| formula | symmetry | method | result |
|---|---|---|---|
| Sr2CdTeO6 | P21/c | DFT-r2SCAN | electrons per atom (filled shells, O 2p) 5.2; band centre from the valence band top (filled shells, O 2p) -1.77 eV |
| Ba2Pd4ZnGe3 | P-4m2 | DFT-r2SCAN | electrons per atom (filled shells, Ba 5p) 6.0; band centre from the Fermi level (filled shells, Ba 5p) -13.30 eV; electrons per atom (filled shells, Pd 4d) 9.4; band centre from the Fermi level (filled shells, Pd 4d) -3.26 eV; electrons per atom (filled shells, Zn 3d) 10; band centre from the Fermi level (filled shells, Zn 3d) -7.38 eV |
| orthorhombic ordered Ta0.0625Nb0.9375 | No. 65 | DFT-r2SCAN | electrons per atom (filled shells, Ta 5d) 3.9; band centre from the Fermi level (filled shells, Ta 5d) -1.67 eV; electrons per atom (filled shells, Nb 4d) 4.2; band centre from the Fermi level (filled shells, Nb 4d) -1.64 eV |
| trigonal PuInAcO6 | No. 163 | r2SCAN+U | electrons per atom (filled shells, O 2p) 4.6; band centre from the valence band top (filled shells, O 2p) -2.36 eV |
| monoclinic PaBa2Na3Se6 | No. 12 | r2SCAN+rVV10 | electrons per atom (filled shells, Ba 5p) 6.0; band centre from the valence band top (filled shells, Ba 5p) -11.96 eV; electrons per atom (filled shells, Pa 6d) 2.8; electrons per atom (filled shells, Pa 5f) 1.7; band centre from the valence band top (filled shells, Pa 5f) -0.76 eV; electrons per atom (filled shells, Se 4p) 5.0 |
| orthorhombic NiTi6C4 | No. 63 | DFT-r2SCAN | electrons per atom (filled shells, Ti 3d) 2.8; band centre from the Fermi level (filled shells, Ti 3d) -2.50 eV; electrons per atom (filled shells, Ni 3d) 8.8; band centre from the Fermi level (filled shells, Ni 3d) -2.47 eV; electrons per atom (filled shells, C 2p) 3.4; band centre from the Fermi level (filled shells, C 2p) -3.16 eV |
| tetragonal Ag2NaPSe4 | No. 121 | r2SCAN+rVV10 | electrons per atom (filled shells, Ag 4d) 9.8; band centre from the valence band top (filled shells, Ag 4d) -3.93 eV; electrons per atom (filled shells, P 3p) 3.0; electrons per atom (filled shells, Se 4p) 4.6; band centre from the valence band top (filled shells, Se 4p) -3.33 eV |
| LaY2Ru | Pnma | DFT-r2SCAN | electrons per atom (filled shells, Ru 4d) 7.4; band centre from the Fermi level (filled shells, Ru 4d) -2.14 eV |
| K3H5P4O14 | C2/c | DFT-r2SCAN | electrons per atom (filled shells, K 3p) 6.0; band centre from the valence band top (filled shells, K 3p) -10.47 eV; electrons per atom (filled shells, H 1s) 0.4; band centre from the valence band top (filled shells, H 1s) -7.33 eV; electrons per atom (filled shells, P 3p) 1.1; band centre from the valence band top (filled shells, P 3p) -5.11 eV |
| orthorhombic CoTiZr | No. 74 | DFT-r2SCAN | electrons per atom (filled shells, Zr 4d) 3.2; band centre from the Fermi level (filled shells, Zr 4d) -1.82 eV; electrons per atom (filled shells, Ti 3d) 2.9; band centre from the Fermi level (filled shells, Ti 3d) -1.66 eV; electrons per atom (filled shells, Co 3d) 7.9; band centre from the Fermi level (filled shells, Co 3d) -1.99 eV |
| MnNiAs | F-43m | DFT-r2SCAN | electrons per atom (filled shells, Mn 3d) 5.6; band centre from the Fermi level (filled shells, Mn 3d) -2.89 eV; electrons per atom (filled shells, Ni 3d) 8.9; band centre from the Fermi level (filled shells, Ni 3d) -2.34 eV; electrons per atom (filled shells, As 4s) 1.7; band centre from the Fermi level (filled shells, As 4s) -11.90 eV |
| monoclinic C5H7Cl2NO2 | No. 14 | r2SCAN+rVV10 | electrons per atom (filled shells, N 2p) 3.6; band centre from the valence band top (filled shells, N 2p) -6.61 eV; electrons per atom (filled shells, Cl 3p) 5.3; band centre from the valence band top (filled shells, Cl 3p) -1.71 eV |